Simulation summary

formula; case; theory; remark; ¹¹⁵In quadrupolar coupling constant C_Q [MHz]
InGaZnO4 quenched into the amorphous state at 3 K ps⁻¹; "In atom (bonded to 6 O; 3.43 Å from the defect) at an O vacancy holding two H (charge 0; as two H on metals; the missing O was bonded to 3 Ga; nearest metals Ga at 1.6 Å, Ga at 2.1 Å, Ga at 2.8 Å, Ga at 2.9 Å and Zn at 3.3 Å)"; HSE06 on r2SCAN geometries; "such values missed their lab check, which had only other elements; a learned potential made the glass; includes a lasting rearrangement of the glass"; -167